Calculations on rhombohedral K₄CdBi₂ (R3̄m) with PET-MAD-S 1.6 (machine-learned potential) yield a volume per atom of 46.7 Å³ per atom.
Calculations on hexagonal Sr₂H₃NO₆ (P6̄2m) with mBEEF yield a calculated maximum bandgap in the neighbourhood of the Fermi energy of 3.461 eV and a calculated energy gap between occupied and unoccupied states of 3.461 eV.
Calculations on a Co dopant on a W site (CoW) (6-fold site) in monoclinic W₂As₃ (C2/m) (1 of 12 replaced) with r2SCAN+rVV10 (remark: doubtful: it includes the strain energy of another functional's geometry) yield a ΔE_sub of 0.57 eV.
Calculations on the (001) surface of CoCu2 (I4/mmm) (11.0 Å film) with r2SCAN yield a vacuum work function of 4.48 eV.
Calculations on As substituting for P in Ba2ScP2 (C2/c) (1 in 12) with PBEsol yield an electronic DOS in a window of about ±0.4 eV centered on the Fermi energy of 0.590 states/eV per atom.
With HISS, we obtain for orthorhombic Cs₂PdTeSe (Pmc2₁) a volume per atom of 35.3 Å³ per atom.
With PBEsol, we obtain for Ca substituting for K (14-fold site) in K3Sb2 (C2/c) (1 in 18) (remark: doubtful: the average over energy may be far from the value at the Fermi level itself, and can even change the other way) an electronic DOS in a window of about ±0.4 eV centered on the Fermi energy of 0.599 states/eV per atom.
With PET-OMat-S (machine-learned potential), we obtain for a P dopant on a N site (PN) (site 3 of 6) in tetragonal ordered Zr₀.₅Ti₀.₅N (P4mm) (1 of 24 replaced) a ΔE_sub of 3.98 eV.
With mBEEF, we obtain for hexagonal NbMoAlC (P6₃mc) an electronic DOS in a window of about ±0.4 eV centered on the Fermi energy of 0.442 states/eV per atom.
With r2SCAN, we obtain for the (110) surface of Hf3SiN (Cmcm) (12.9 Å film) a mean NN distance of 2.286 angstrom, a film thickness t from the outermost nuclear positions of 11.75 angstrom and a minimum distance between any two atoms of 2.087 angstrom.
Calculations on a neutral Rh monovacancy (VRh) in layered LiRhO₂ (R3̄m) (28-atom supercell) with v2-sregTM yield a total magnetic moment per cell of 3 μB and a highest spin magnetic moment among all atomic sites of 0.296 μB.
Calculations on the tetragonal LaRhAsF (101) surface (P4/nmm) (7.3 Å thick film) with r2SCAN+SOC (remark: doubtful: the gap is so narrow that the bands may be crossed or inverted) yield a calculated band gap of 0.08 eV.
Calculations on rhombohedral RbK₂SbBr₆ (R3) with HSE06 yield a calculated maximum bandgap in the neighbourhood of the Fermi energy of 3.907 eV and a calculated energy gap between occupied and unoccupied states of 3.907 eV.
With LDA, we obtain for Te substituting for Se (3-fold site) in As2SSe2 (C2/m) (1 in 12) (remark: doubtful: it includes the strain energy of another functional's geometry) a ΔE_sub of 0.29 eV.
Calculations on NdAgSn (P63mc) with MS1 yield a magnetization M of 1.11 μB per atom.
Calculations on rhombohedral nickel(II) telluride (NiTe) (R3m) with r2SCAN yield a cell length a of 10.48 angstrom, a lattice parameter c of 3.621 angstrom, a calculated density of 8.085 g cm⁻³, a mean NN distance of 2.546 angstrom and a minimum distance between any two atoms of 2.546 angstrom. In experiments on NiTe (NiAs type, P63/mmc), the density is 8.5 g/cm³ (X-ray density, X-ray powder diffraction).